Calculated properties

β-Si3N4(0001) with 6.0 NH2 and 6.0 NH per nm², reaction N-H* + SiH3(NSi2H6) → N-SiH2(NSi2H6)* + H2 (first ligand exchange), 1.50 nm² cell by transition-state theory on r2SCAN+rVV10 (remark: this method missed its lab check on barriers) → log10 of the rate coefficient in s⁻¹ for crossing the barrier out of the adsorbed state at 300 °C 1.7, log10 of the rate coefficient in s⁻¹ for crossing the barrier out of the adsorbed state at 400 °C 3.0
H/Si(111) at a coverage of one H on each first-layer Si, reaction Si-H* + AlMe3 → Si-AlMe2* + CH4 (ligand exchange on a hydrogen-ended surface), 1.15 nm² supercell by transition-state theory on r2SCAN+rVV10 (remark: not checked against measurements) → common logarithm of the rate coefficient in s⁻¹ for reaction from the adsorbed state at T = 300 °C 3.2, common logarithm of the rate coefficient in s⁻¹ for reaction from the adsorbed state at T = 400 °C 4.5
clean Si(001)-2×1, with its top layer of Ge, reaction PH3(g) → PH2* + H* (dissociative adsorption) at the two atoms of one dimer (bare Ge and bare Ge), 2.36 nm² cell by transition-state theory on r2SCAN+rVV10 (remark: this method missed its lab check on barriers) → log10 of the rate coefficient in s⁻¹ for crossing the barrier out of the adsorbed state at 800 °C 8.5, log10 of the rate coefficient in s⁻¹ for crossing the barrier out of the adsorbed state at 1000 °C 9.1
Mo(110) with 8.0 F/nm² on the terrace, etch step *MoF3 + *F → MoF4(g) (the Mo is an adatom, and takes F from the terrace), 1.12 nm² surface cell by transition-state theory on r2SCAN+rVV10 (remark: not checked against measurements; the products lie above the transition state) → log10[k(25 °C)/s⁻¹] for crossing the barrier 6.9, log10[k(250 °C)/s⁻¹] for crossing the barrier 9.4, log10[k(600 °C)/s⁻¹] for crossing the barrier 10.7
amorphous SiO2 with 4.1 OH/nm², reaction O-H* + (O)2WF4* → (O)3WF3* + HF (later ligand exchange; following O-H* + WF6 → O-WF5* + HF and then O-H* + O-WF5* → (O)2WF4* + HF; the grafted W is bonded to two O of the surface), 1.45 nm² surface cell by transition-state theory on r2SCAN+rVV10 (remark: this method missed its lab check on barriers; a higher saddle may lie on the way; may be largely strain; one patch of a glass that a learned potential made) → lg(k/s⁻¹) at 100 °C -14.5, lg(k/s⁻¹) at 200 °C -8.9, lg(k/s⁻¹) at 300 °C -5.3, lg(k/s⁻¹) at 400 °C -2.8
otherwise clean Ge(001)-2×1 with one B atom as the first atom's dimer partner, reaction Cl* + H* → HCl(g) (recombinative desorption) at neighbouring atoms of two dimers in one row (Ge-Cl and Ge-H), 2.56 nm² surface cell by transition-state theory on RPBE//r2SCAN+rVV10 (remark: r2SCAN+rVV10 missed its lab check on barriers; the products lie above the transition state) → lg(k/s⁻¹) at 300 °C 1.1, lg(k/s⁻¹) at 400 °C 2.9, lg(k/s⁻¹) at 500 °C 4.2
hydroxylated bixbyite In2O3(111), OH_br density = 3.4 nm⁻² (br = bridging), reaction O-GaMe2* + H2O → O-GaMe(OH)* + CH4 (co-reactant's ligand exchange; following O-H* + GaMe3 → O-GaMe2* + CH4; the grafted Ga is bonded to one O and one OH of the surface), 1.78 nm² surface cell by transition-state theory on r2SCAN+rVV10 (remark: this method missed its lab check on barriers; the barrier may be largely the molecule's release from another site) → log10 of the rate coefficient in s⁻¹ for crossing the barrier out of the adsorbed state at 400 °C 3.4
amorphous InGaZnO4 with 6.9 OH/nm², reaction O-H* + O-Zr(C5H5)(NMe2)2* → (O)2Zr(C5H5)(NMe2)* + HNMe2 (later ligand exchange; following O-H* + ZrCp(NMe2)3 → O-Zr(C5H5)(NMe2)2* + HNMe2; the grafted Zr is bonded to two O of the surface), 1.16 nm² surface cell by transition-state theory on RPBE//r2SCAN+rVV10 (remark: r2SCAN+rVV10 missed its lab check on barriers; a higher saddle may lie on the way; may be largely strain; one patch of a glass that a learned potential made; the products lie above the transition state) → lg(k/s⁻¹) at 100 °C -4.0, lg(k/s⁻¹) at 200 °C -0.5, lg(k/s⁻¹) at 300 °C 1.8, lg(k/s⁻¹) at 400 °C 3.4
Ta(110) with 3.3 Cl per nm² on its terrace, etch step *TaO + *Cl → TaOCl(g) (the Ta is an adatom, and takes Cl from the terrace), 1.23 nm² cell by transition-state theory on rev-vdW-DF2//r2SCAN+rVV10 (remark: not checked against measurements; a higher saddle may lie on the way; the products lie above the transition state) → log10[k(25 °C)/s⁻¹] for crossing the barrier 7.3, log10[k(250 °C)/s⁻¹] for crossing the barrier 9.7, log10[k(600 °C)/s⁻¹] for crossing the barrier 10.9
fivefold site of GaF3(01-12), ligand transfer F* + AlCl(CH3)2 → CH3* + AlFCl(CH3), which hands CH3 to a top Ga atom (originally bonded to 5 F), 2.01 nm² surface cell by transition-state theory on RPBE//r2SCAN+rVV10 (remark: r2SCAN+rVV10 missed its lab check on barriers; the products lie above the transition state) → log10 of the unimolecular rate constant in s⁻¹ at 150 °C, adsorbed state to transition state 1.2, log10 of the unimolecular rate constant in s⁻¹ at 250 °C, adsorbed state to transition state 3.2, log10 of the unimolecular rate constant in s⁻¹ at 350 °C, adsorbed state to transition state 4.5
H-covered Ge(001)-2×1, strained by −3.0% in its plane, reaction H* + H* → H2(g) (recombinative desorption) at the two atoms of one dimer (Ge-H and Ge-H), 2.41 nm² cell by transition-state theory on r2SCAN+rVV10 (remark: this method missed its lab check on barriers) → lg(k/s⁻¹) at 300 °C -5.0, lg(k/s⁻¹) at 400 °C -2.2, lg(k/s⁻¹) at 500 °C -0.1
Si(001)-(2×1)-H surface, reaction H* + H* → H2(g) (recombinative desorption) at the two atoms of one dimer (Si-H and Sn-H), 2.36 nm² surface cell by transition-state theory on r2SCAN+rVV10 (remark: this method missed its lab check on barriers; a higher saddle may lie on the way; the surface rearranged as it relaxed) → lg(k/s⁻¹) at 400 °C -0.2, lg(k/s⁻¹) at 600 °C 3.0, lg(k/s⁻¹) at 800 °C 4.9, lg(k/s⁻¹) at 1000 °C 6.3
amorphous HfO2 with an OH coverage of 6.7 nm⁻², etch step *Hf + *OH + HF(g) + H2O(g) → *Hf-F + H2O(g) + H2O(g) (HF turning OH into H2O, with H2O as the proton's relay), 1.19 nm² surface cell by transition-state theory on HSE06-D3(BJ)//r2SCAN+rVV10 (remark: not checked against measurements; one patch of a glass that a learned potential made; the barrier may be largely the molecule's release from another site; the products lie above the transition state) → log10 of the unimolecular rate constant in s⁻¹ at 25 °C, adsorbed state to transition state 6.1, log10 of the unimolecular rate constant in s⁻¹ at 250 °C, adsorbed state to transition state 8.9, log10 of the unimolecular rate constant in s⁻¹ at 600 °C, adsorbed state to transition state 10.3
Ir(111) with 1.0 Cl per nm² on its terrace, etch step *Ir + *Cl → IrCl(g) (the Ir is an adatom, and takes Cl from the terrace), 1.02 nm² cell by transition-state theory on rev-vdW-DF2//r2SCAN+rVV10 (remark: not checked against measurements; its electronic state is in doubt; the products lie above the transition state; the saddle may be that of another motion) → log10[k(25 °C)/s⁻¹] for crossing the barrier 11.0, log10[k(250 °C)/s⁻¹] for crossing the barrier 11.7, log10[k(600 °C)/s⁻¹] for crossing the barrier 12.1
otherwise H-covered Si(001)-2×1, with one C atom just under the site, reaction Si2H6(g) → SiH3* + SiH3* (dissociative adsorption) at the two atoms of one dimer (bare Si and bare Si), 2.36 nm² cell by transition-state theory on rev-vdW-DF2//r2SCAN+rVV10 (remark: r2SCAN+rVV10 missed its lab check on barriers; a lower path may exist) → log10 of the rate coefficient in s⁻¹ for crossing the barrier out of the adsorbed state at 800 °C 10.3, log10 of the rate coefficient in s⁻¹ for crossing the barrier out of the adsorbed state at 1000 °C 10.6
bare α-Al2O3(0001), ligand transfer O* + BBr3 → O-BBr2* + Br*, which hands Br to a top Al atom (originally bonded to 3 O), 1.37 nm² cell by transition-state theory on HSE06-D3(BJ)//r2SCAN+rVV10 (remark: not checked against measurements) → log10 of the unimolecular rate constant in s⁻¹ at 150 °C, adsorbed state to transition state 11.1, log10 of the unimolecular rate constant in s⁻¹ at 250 °C, adsorbed state to transition state 11.4, log10 of the unimolecular rate constant in s⁻¹ at 350 °C, adsorbed state to transition state 11.7
hydroxylated monoclinic-phase ZrO2 (-111), bridging OH site density 4.5 per nm², reaction O-H* + BCl3 → O-BCl2* + HCl (first ligand exchange), 1.33 nm² surface cell by transition-state theory on r2SCAN+rVV10 (remark: this method missed its lab check on barriers) → log10 of the rate coefficient in s⁻¹ for crossing the barrier out of the adsorbed state at 100 °C -2.7, log10 of the rate coefficient in s⁻¹ for crossing the barrier out of the adsorbed state at 200 °C 0.5, log10 of the rate coefficient in s⁻¹ for crossing the barrier out of the adsorbed state at 300 °C 2.6, log10 of the rate coefficient in s⁻¹ for crossing the barrier out of the adsorbed state at 400 °C 4.1
AlN(10-10) with OH on every surface Al and H on every surface N, one per atom, reaction O-H* + MoO2Cl2 → O-MoO2Cl* + HCl (first ligand exchange), 0.93 nm² surface cell by transition-state theory on ωB97M-V//r2SCAN+rVV10 (remark: r2SCAN+rVV10 missed its lab check on barriers; the products lie above the transition state) → log10 of the rate coefficient in s⁻¹ for crossing the barrier out of the adsorbed state at 100 °C -1.0, log10 of the rate coefficient in s⁻¹ for crossing the barrier out of the adsorbed state at 200 °C 2.0, log10 of the rate coefficient in s⁻¹ for crossing the barrier out of the adsorbed state at 300 °C 3.9, log10 of the rate coefficient in s⁻¹ for crossing the barrier out of the adsorbed state at 400 °C 5.3
clean GaAs(110), reaction Bi (adatom) + As (top layer) → Bi (top layer) + As (adatom) (an adatom's exchange into the top layer), 1.35 nm² cell by transition-state theory on rev-vdW-DF2//r2SCAN+rVV10 (remark: not checked against measurements; a lower path may exist) → lg(k/s⁻¹) at 400 °C 2.2, lg(k/s⁻¹) at 550 °C 4.1, lg(k/s⁻¹) at 700 °C 5.3
amorphous Ta2O5 with 4.7 OH/nm², reaction O-H* + AlMe3 → O-AlMe2* + CH4 (first ligand exchange), 1.27 nm² surface cell by transition-state theory on r2SCAN+rVV10 (remark: this method missed its lab check on barriers; one patch of a glass that a learned potential made) → log10 of the rate coefficient in s⁻¹ for crossing the barrier out of the adsorbed state at 100 °C 10.1, log10 of the rate coefficient in s⁻¹ for crossing the barrier out of the adsorbed state at 200 °C 10.6, log10 of the rate coefficient in s⁻¹ for crossing the barrier out of the adsorbed state at 300 °C 10.9, log10 of the rate coefficient in s⁻¹ for crossing the barrier out of the adsorbed state at 400 °C 11.0
fluorinated β-Ga2O3(010) with 11.6 F/nm², ligand transfer F* + Hhfac → hfac* + HF, which hands hfac to a top Ga atom (originally bonded to 3 F and 2 O), 1.37 nm² surface cell by transition-state theory on ωB97M-V//r2SCAN+rVV10 (remark: r2SCAN+rVV10 missed its lab check on barriers; a lower path may exist; the products lie above the transition state; the surface is metastable, as it has a lower form) → log10 of the unimolecular rate constant in s⁻¹ at 150 °C, adsorbed state to transition state 4.4, log10 of the unimolecular rate constant in s⁻¹ at 250 °C, adsorbed state to transition state 5.9, log10 of the unimolecular rate constant in s⁻¹ at 350 °C, adsorbed state to transition state 7.0
clean AlAs(110), reaction AsH2C(CH3)3(g) → AsHC(CH3)3* + H* (dissociative adsorption; AsHC(CH3)3 goes to the Al atom and H to the As atom) at two bonded surface atoms (bare Al and bare As), 1.36 nm² cell by transition-state theory on rev-vdW-DF2//r2SCAN+rVV10 (remark: r2SCAN+rVV10 missed its lab check on barriers) → log10 of the rate coefficient in s⁻¹ for crossing the barrier out of the adsorbed state at 400 °C 4.9, log10 of the rate coefficient in s⁻¹ for crossing the barrier out of the adsorbed state at 550 °C 6.4, log10 of the rate coefficient in s⁻¹ for crossing the barrier out of the adsorbed state at 700 °C 7.4
hydroxylated wurtzite ZnO(0001), with 5.6 bridging OH per nm², reaction O-H* + O-Sn(NMe2)3* → (O)2Sn(NMe2)2* + HNMe2 (later ligand exchange; following O-H* + Sn(NMe2)4 → O-Sn(NMe2)3* + HNMe2; the grafted Sn is bonded to one O and one OH of the surface), 1.08 nm² cell by transition-state theory on HSE06-D3(BJ)//r2SCAN+rVV10 (remark: r2SCAN+rVV10 missed its lab check on barriers; the polar slab has an unscreened field; the products lie above the transition state) → lg(k/s⁻¹) at 100 °C 7.2, lg(k/s⁻¹) at 200 °C 8.4, lg(k/s⁻¹) at 300 °C 9.2, lg(k/s⁻¹) at 400 °C 9.8